Simulation summary

Task: estimate the rSCAN result for ordered In0.5Al0.5N (P3m1, trigonal).
Answer: calculated bandgap 1.0 eV
As measured, In0.5Al0.5N (alloy, wurtzite, P63mc) has an optical gap of 2.56 eV (film, sputtered on sapphire, degenerate n-type 10^20-10^21 cm-3, Burstein-Moss shifted).

Q: What does PBE+D3(BJ) give for CuAu-ordered InGaSb2 (P-4m2)?
A: The cell volume per atom is 32 A^3/atom.

Task: estimate the PBE+D3(BJ) result for ordered WS0.5Se1.5 (P3m1, trigonal).
Answer: cell volume per atom 19 A^3/atom

Task: estimate the PBE result for HfTiV2N4 (P2/m).
Answer: D(E) averaged from about 0.2 eV below to about 0.2 eV above E_F 0.513 states/eV per atom